Calculated properties

formula & space group & system & functional & remark & result \\
\hline
diamond cubic Si & Fd-3m & Rh on Si's site, neutral, 1 unpaired electron & HSE06 (partly with r²SCAN force constants) + T-matrix & not checked against measurements; leaves out scattering by the defect's spin or reorientation; rough, as its electronic state depends on the k-points & lowest phonon resonance frequency (sharp or broad resonance) in the scattering phase shifts 1.4 THz \\
the gas-phase dissociative ionization e⁻ + SbMe2(OiPr) → SbMe2 + OiPr⁺ (rearranged) + 2 e⁻ & - & - & r²SCAN-D4//ωB97X-D3(BJ) & not checked against measurements & 0 K thermochemical limit for the reaction 8.53 eV \\
titanium disilicide (TiSi₂) & Cmcm & unsupported (110) film with a thickness of 1.14 nm, made, 20-layer slab, Si-terminated on both sides, outermost Si–Si interlayer spacing 0.40 Å before relaxation, transport along [11̄0] at 300 K & PBEsol on rescaled r²SCAN geometries & not checked against measurements & Sharvin conductance per unit width 3.43 G₀/nm; Sharvin conductance per unit area 0.235 ×10¹⁵ S/m²; bulk-normalized ballistic conductance per area 0.933; conductivity relative to bulk at the same constant relaxation time 0.571 \\
HfS2 (P-3m1) with P on 2.08% of the S sites (6.2×10²⁰ cm⁻³) & - & layered bulk, neutral dopants in a periodic supercell, undoped r2SCAN+rVV10 lattice parameters, without SOC & LAK on r²SCAN+rVV10 geometries & not checked against measurements & net magnetisation per impurity atom 1 μB; local magnetic moment of P 0.34 μB; magnetic moment on the ligands of P 0.02 μB \\
NaCl-type GaN with 4.17% Zn and 4.17% Ge substitution on the cation sublattice & - & unstressed, disorder represented by a single Ga₄₄Zn₂Ge₂N₄₈ quasirandom cell & r²SCAN+rVV10 & - & volume per cation 18.69 Å³ \\
gaseous Hf(SiH3)Cl3 & - & name: trichloro(silyl)hafnium & binary-encounter-Bethe (BEB) theory on G0W0 levels//ωB97X-D3(BJ) & not checked against measurements & total EI cross section (70 eV) 18.8 Å²; total EI cross section (100 eV) 17.8 Å²; total EI cross section (200 eV) 13.6 Å²; total EI cross section (500 eV) 7.70 Å²; total EI cross section (1000 eV) 4.60 Å² \\
W-doped MgZnO₂ (Pmc2₁) with 3.12% of the Mg sites replaced by W (6.6×10²⁰ cm⁻³) & - & chemically ordered alloy, neutral supercell dopants, host r2SCAN lattice constants, m site symmetry, SOC neglected & TASK on r²SCAN geometries & not checked against measurements; another form is close in energy, and other methods may prefer it & calculated first moment of the majority-spin W d-derived in-gap band, measured from the VBM 2.36 eV; calculated majority-spin in-gap W d level, bottom relative to E_VBM 2.27 eV; calculated majority-spin W d gap-level top, E − E_VBM 2.47 eV; occupancy of the majority-spin W d-like gap state 100 %; W-projected weight of the spin-majority W d gap state 68 % \\
ordered Hf₀.₅Zr₀.₅O₂ & Pc & Al replacing Zr neighboring C replacing O, polar orthorhombic phase, Hf and Zr in alternate (001) planes, charge 0, spin 1/2, on the O site with 1 Hf and 2 Zr at a mean 2.11 Å, about C1 symmetry, nucleus: O with 1 C at 1.48 Å, 1 Zr at 2.11 Å and 2 Hf at 2.21 to 2.84 Å, 1.48 Å from the atom with the most spin & r²SCAN on HSE06 geometries & - & CQ(¹⁷O) -7.27 MHz; Voronoi atomic spin population ρ 0.066 electrons \\
hafnium oxide (HfO₂) & Pca2₁ & Sr replacing Hf, net spin moment: 1 μB for charge +1, 0 μB for charge 0 & HSE06 & the same atoms are lower as another defect & generalised configuration coordinate offset ΔQ between the +1 and 0 charge states 3.24 amu^½ Å; maximum atomic displacement between charge states +1 and 0 0.26 Å \\
crystalline BAs (F-43m) containing 3.12 Cd_B impurities per hundred B sites (1.1×10²¹ cm⁻³) & - & periodic charge-neutral doping, pristine r2SCAN lattice constants, SOC not included & r²SCAN & the same calculation in HSE06 missed its lab check; the mass is rough, as the band is strongly mixed & hole optical mass 0.389 mₑ; unscreened plasma energy ħω_p 2.01 eV \\
initially bare Al(100), after adsorbing 18.9 S per nm² & - & 1.27 nm² cell & r²SCAN+rVV10 & a rebuilt layer, which a real surface needn't reach & number of broken back bonds per cell 86 \\
elementary step Ru(acac)2(CO)₂* → Ru(CH₃C(O)CHC(CH₂)O)(acac)(CO)₂* + H* on Ru(101̄5) with 5.9 O nm⁻² preadsorbed & - & 1.69 nm² cell, acac: acetylacetonate & RPBE//rev-vdW-DF2 & the layer rearranges into a higher form than its reference, and a lower one may exist; the search may have missed a lower arrangement of the layer; it binds differently on the clean surface & ETS(covered) − ETS(clean), both relative to the gas phase 2.26 eV \\